SiO2/Si(110), Si dangling bond (backed by three Si, a centre of the Pb family) near the interface, 0.9 Å into the Si from interface 1, total charge 0, reaction: Si• + NH3 → Si-NH2 + H; HISS (remark: one path at one site in one model; the released atom ends up bonded, not free; an end point may not be fully relaxed; not checked against measurements); energy of the final state relative to the neutral dangling bond alone and NH3 in the gas: 0.58 eV